According to optB88-vdW, La2Y2PSbBi2 (P2/m) (+2.4% biaxial strain in the (100) plane, other dimensions held) has a density of states within about 0.2 eV of the Fermi level of 0.146 states/eV per atom.
According to MS-B86bl, Ba2CuO3 (Immm) has a density of states within about 0.2 eV of the Fermi level of 0.117 states/eV per atom.
According to PBEsol+SOC, Y2ZnIn (P4/mmm) (under uniaxial strain of +2.4% in the [001] direction, other dimensions fixed) has a density of states within about 0.2 eV of the Fermi level of 0.765 states/eV per atom and a mean Fermi velocity of 3.182 10⁵ m/s.
According to DFT-HSE06, Hf3ZrC (Pm-3m) has a density of states within about 0.2 eV of the Fermi level of 1.269 states/eV per atom.
According to TASK, BaAuSn (P63/mmc) ((11-20) biaxial strain, ε∥ = +1.5%, ε⊥ = 0) has a density of states within about 0.2 eV of the Fermi level of 0.902 states/eV per atom.
At the LAK level, ordered ZnGa0.5Al0.5 (C2/m) shows a density of states within about 0.2 eV of the Fermi level of 0.282 states/eV per atom and a mean Fermi velocity of 14.47 10⁵ m/s.
According to DFT-r2SCAN, Ti2NbRuAl4 (Pmmm) has a density of states within about 0.2 eV of the Fermi level of 0.663 states/eV per atom.
At the DFT-PBEsol level, AlScIrPt (F-43m) shows a density of states within about 0.2 eV of the Fermi level of 0.587 states/eV per atom, a mean Fermi velocity of 5.116 10⁵ m/s, a Drude plasma energy (mean over directions) of 5.753 eV and a resistivity times mean free path, ρλ (mean over directions) of 9.322 10⁻¹⁶ Ω m².
According to DFT-r2SCAN, AgCuSn (P-6m2) has a density of states within about 0.2 eV of the Fermi level of 0.262 states/eV per atom and a mean Fermi velocity of 10.11 10⁵ m/s.
According to DFT (LDA), B20 MnSi (P213) has a density of states within about 0.2 eV of the Fermi level of 0.796 states/eV per atom, a spin polarisation near the Fermi level of -25.50 % and a largest spin moment on one atom of 1.157 μB. Experimentally, it has an ordered moment of 0.4 μB (B20, for Mn, approximate, low-temperature helical phase).
At the SCAN level, Ir3Zn (P4/mmm) shows a density of states within about 0.2 eV of the Fermi level of 0.630 states/eV per atom and a mean Fermi velocity of 5.467 10⁵ m/s.
At the DFT-PBEsol level, Cs2ZnF5 (P4/mmm) (under biaxial strain of -1% in the (001) plane) (remark: doubtful: the average over energy may be far from the value at the Fermi level itself, and can even change the other way) shows a density of states within about 0.2 eV of the Fermi level of 0.862 states/eV per atom.
According to DFT-r2SCAN, MnVF6 (R-3) (remark: doubtful: the run may have ended in a false, metastable or unconverged electronic or spin state) has a density of states within about 0.2 eV of the Fermi level of 0.499 states/eV per atom and a spin polarisation near the Fermi level of 100 %.
At the AM05 level, BaAsF (Cmcm) (under biaxial strain of +2% in the (001) plane) (remark: doubtful) shows a density of states within about 0.2 eV of the Fermi level of 0.174 states/eV per atom.
According to HISS, SnAuAgIn (I-4m2) has a density of states within about 0.2 eV of the Fermi level of 0.298 states/eV per atom.
According to HLE17, W3CuAl2 (P2/m) (fixed Ti3CuAl2 cell) has a density of states within about 0.2 eV of the Fermi level of 0.695 states/eV per atom.